Calculated properties

Compound  System  Theory  Remark  Mo-Mo bond length (min) [angstrom]  Longest Mo–Mo bond length [angstrom]  Mo–F bond length to the adsorbate [angstrom]
adsorbate-free Mo (110) facet  surface Mo atom (bonded to 10 Mo, and to F of the adsorbate; level with the adsorbate-free surface's top heavy atom; one of 7 alike) beside reacted SF6 (split into S (on Mo) and 6 × F (on Mo)), coverage 0.89 per nm²  r2SCAN+rVV10  other products may be lower  2.51  3.22  2.11